Computed values

formula & system & functional & remark & removal energy at the easiest site found, with any ligands taken from the surface [eV] \\
\hline
TiN(100) slab, initially bare, with I surface coverage of 8.4 atoms per square nanometre & removal of one surface atom as TiI4(g), 0.71 nm² supercell & r2SCAN+rVV10 & not checked against measurements; an upper bound & 3.08 \\
HBr/Cu$_{2}$O(111) (7.3 molecules nm⁻² adsorbed on the clean surface) & removal of one surface atom as CuBr(g), 1.24 nm² supercell & HSE06//r2SCAN+rVV10 & not checked against measurements; a rebuilt layer, which a real surface needn't reach; an upper bound & 1.40 \\
initially bare anatase TiO2(101), after adsorbing 7.8 HCl per nm² & removal of one surface atom as TiCl4(g), 1.16 nm² cell & RPBE//r2SCAN+rVV10 & not checked against measurements; a rebuilt layer, which a real surface needn't reach; an upper bound & 0.15 \\
initially bare GaAs(110), after adsorbing 26.6 O per nm² & removal of one surface atom as GaO(g), 1.35 nm² cell & rev-vdW-DF2//r2SCAN+rVV10 & not checked against measurements; a rebuilt layer, which a real surface needn't reach; an upper bound & 5.29 \\